DFT (r2SCAN) gives the (110) Ba1 Ca3 Se4 surface (No. 123) (15.3 Å film) a surface energy per unit area of 0.30 J/m². PET-OMat-S (machine-learned potential) predicts that the (100) Ir1 Rh1 W2 surface (No. 139) (3.9 Å film) has a surface energy per unit area of 2.96 J/m². DFT (PBEsol) predicts that the (100) Ga2 Ni2 Sr1 surface (No. 129) (6.3 Å film) has a surface energy per unit area of 1.11 J/m². hybrid DFT (HSE06) predicts that the (110) surface of Sc8PdCu2 (C2/m) (13.4 Å film) (remark: doubtful: it includes the strain energy of another functional's geometry) has a surface energy per unit area of 1.52 J/m². DFT (r2SCAN) predicts that the (11-20) Ba4 Br1 H1 N2 surface (No. 166) (10.0 Å film) has a surface energy per unit area of 0.53 J/m². MACE-MPA-0 (machine-learned potential) gives the (100) B2 Co1 Mo2 surface (No. 71) (11.0 Å film) a surface energy per unit area of 3.80 J/m². MACE-MPA-0 (machine-learned potential) gives the (010) Au2 Pd5 Zn2 surface (No. 12) (6.0 Å film) a surface energy per unit area of 1.27 J/m². DFT (r2SCAN) gives the (110) surface of ScTiCu4Al2 (I41/amd) (6.4 Å film) a surface energy per unit area of 1.78 J/m². r2SCAN+rVV10 predicts that the (100) Mo2 Nb1 W1 surface (No. 71) (9.5 Å film) has a surface energy per unit area of 4.00 J/m². HSE03 gives the (010) Al2 Ga1 Ru3 surface (No. 65) (19.0 Å film) (remark: doubtful: it includes the strain energy of another functional's geometry) a surface energy per unit area of 2.50 J/m². DFT (r2SCAN) predicts that the (10-10) Ba1 Pt3 surface (No. 166) (7.9 Å film) has a surface energy per unit area of 1.51 J/m². PET-OMat-S (machine-learned potential) predicts that the (110) Mo3 Nb1 W1 surface (No. 107) (6.7 Å film) has a surface energy per unit area of 2.82 J/m². SCAN+rVV10 gives the (100) Cu1 Ni1 Si2 Zr1 surface (No. 119) (3.7 Å film) (remark: doubtful: it includes the strain energy of another functional's geometry) a surface energy per unit area of 2.34 J/m². DFT (r2SCAN) predicts that the (010) Hg2 Se4 Te1 Zn3 surface (No. 44) (8.4 Å film) has a surface energy per unit area of 0.27 J/m². DFT (r2SCAN) predicts that the (100) Al4 Ga1 Sb5 surface (No. 119) (4.4 Å film) has a surface energy per unit area of 0.53 J/m². PBEsol+D3 gives the (10-11) alpha-quartz germania surface (13.8 Å film) (remark: doubtful: it includes the strain energy of another functional's geometry) a surface energy per unit area of 1.40 J/m². DFT (PBEsol) gives the (110) Co4 Ni3 Ru1 surface (No. 25) (6.1 Å film) a surface energy per unit area of 2.47 J/m². DFT (r2SCAN) gives the (100) As2 In3 P1 surface (No. 44) (8.5 Å film) a surface energy per unit area of 0.61 J/m². SevenNet-l3i5 (machine-learned potential) predicts that the (10-10) Pt2 Sc3 surface (No. 164) (7.9 Å film) has a surface energy per unit area of 1.14 J/m². HISS predicts that the (110) Au1 Nb8 surface (No. 139) (20.5 Å film) (remark: doubtful: it includes the strain energy of another functional's geometry) has a surface energy per unit area of 2.87 J/m². DFT (r2SCAN) predicts that the (100) surface of LaPd5Al2 (I4/mmm) (4.2 Å film) has a surface energy per unit area of 1.37 J/m². DFT (PBEsol) predicts that the (100) Ba1 Ga1 Mg1 Sn2 surface (No. 119) (7.0 Å film) has a surface energy per unit area of 0.66 J/m². HISS predicts that the (110) Li1 Ni2 Si1 surface (No. 225) (5.8 Å film) (remark: doubtful: it includes the strain energy of another functional's geometry) has a surface energy per unit area of 1.36 J/m². MEAM (force field) gives the (001) body-centered cubic vanadium surface (5.9 Å film) a surface energy per unit area of 2.73 J/m². In the lab, V (bcc, Im-3m) shows a mean surface energy of 2.5 J/m².